Calculated properties

compound & system & theory & remark & result \\
\hline
a free-standing (110) film of 2 cation layers cut from tetragonal (P42/nmc) HfO2 & indexed on a 3.6 × 3.6 × 5.2 Å cell, with 2 × (O replaced by 2 F) on each face per 26 Å² cell & r²SCAN+rVV10 & not checked against measurements & energy of the crystal that it was cut from relative to the bulk monoclinic (P21/c) phase 127.8 meV per cation \\
a-SiO2 with a low mass density & one N2 molecule, guest in the most stable position of one cell, its centre 3.19 Å from the nearest atom of the empty glass, nearest guest–host pair N–O at 3.18 Å & PBE0-D3(BJ) on r²SCAN+rVV10 geometries & not checked against measurements; the glass is a bond-switching model & solution energy (from the free gas, negative if bound) -0.24 eV \\
amorphous In-Zn oxide (In:Zn = 1:3) & Zn atom (bonded to 4 O; 3.98 Å from the defect) at interstitial H (charge +1; as a hydroxyl; nearest metals Zn at 2.5 Å, Zn at 2.5 Å, Zn at 2.6 Å, Zn at 2.6 Å and Zn at 2.6 Å) & LAK on r²SCAN geometries & such values missed their lab check; a learned potential made the glass; includes a lasting rearrangement of the glass & quadrupole coupling C_Q of ⁶⁷Zn 24.4 MHz \\
dissociation of adsorbed SiBrI3 into SiI3* and Br* on Si-terminated t-WSi2(112) (tetragonal) & - & RPBE//rev-vdW-DF2 & not checked against measurements; an adsorbate has partly split & reaction energy (each species adsorbed separately) -0.56 eV \\
aqueous [Mg(OH)(H2O)5]⁺ & octahedral, singlet & ωB97M-V/SMD//B3LYP-D4 with 12 explicit outer waters & - & mean total intrinsic atomic orbital charge on the outer waters 0.17 e \\
dissociation of aqueous [Ta(C2H3O2)(OH)4(H2O)] into H⁺ and [Ta(C2H3O2)(OH)5]⁻ & ligand, in any protonation state: acetate & ωB97M-V/SMD//B3LYP-D4 with 12 explicit outer waters plus a DLPNO-CCSD(T) correction found without them & the same calculation in ωB97M-V/SMD missed its lab check; the method's mean absolute error on like measurements is 1.9 log units & pKa at 25 °C 3.8 \\
amorphous SiO2 with one OH group to six Si (modelled as Si36O75H6) & reaction Si-OH + NH3 → Si-NH2 + H2O of one molecule with one Si-OH bond, at one 1.61 Å bond picked for a low transition state, with the attacked Si bonded to 4 O, and the leaving O to 1 H and 1 Si at an angle of 125° to the bond & r²SCAN on r²SCAN+rVV10 geometries & barely checked against measurements; the glass is a bond-switching model; probably about 0.2 eV too low, to judge by coupled cluster on molecules & transition-state energy (relative to the free gas and the empty glass) 1.16 eV \\
fluorine interstitial in melt-quenched amorphous InGaZnO4 (270 K/ps) & fluoride site at q = -1, bond lengths F–Ga 2.02 Å and F–In 2.32 Å, E_F at the CBM, referenced to ½F2 & r²SCAN & a learned potential made the glass; not checked against measurements; one site in one model & formation energy (charge -1) -3.14 eV \\
hexagonal rhenium diboride & - & LAK & not checked against measurements & product ρλ of resistivity and mean free path (constant mean free path, along a) 17.8 ×10⁻¹⁶ Ω m²; product ρλ of resistivity and mean free path (constant mean free path, along c) 6.28 ×10⁻¹⁶ Ω m²; product ρλ of resistivity and mean free path (constant mean free path, averaged over directions) 11.0 ×10⁻¹⁶ Ω m² \\
B at the Σ5 (310)[001] symmetric tilt grain boundary in bcc Mo & interstitial, 6.37 solute atoms per nm² & r²SCAN + Landauer transport & this method missed its lab check on pure metals' clean boundaries; the solute changed the boundary's structure & specific resistance added to the clean boundary's 0.818 fΩ m²; specific resistance 1.48 fΩ m²; mean electron reflection probability 64.6 %; Landauer conductance per area 0.4349 ×10¹⁵ S/m² \\
aqueous [Cu(C5H7O2)(OH)]⁻ ion & T-shaped, singlet, ligand bound by 2 carbonyl O; ligand, in any protonation state: acetylacetonate & B3LYP-D4/C-PCM with no outer waters & - & O-H bond length of the most positive H 0.967 Å; zero-point energy 321.5 kJ/mol; coordination number of Cu 3 \\
amorphous Al2O3 film between (110)-oriented tungsten electrodes & Al atom (bonded to 3 O at 1.87 to 1.97 Å and 3 W at 2.62 to 3.05 Å; 2.2 Å into the amorphous Al2O3 from the electrode's outer plane) in a stack & LAK ΔSCF on r²SCAN geometries & atoms' shifts narrowly missed their lab check; one small model of the interface; the stack has a lower, rebuilt form; the shift's zero is unsure by a few tenths of an eV; the frozen core made Al's shifts 12% off in test molecules & core-level Al 2p binding-energy shift (relative to the mean line 3 to 5.5 Å from the metal in the amorphous Al2O3) -1.37 eV \\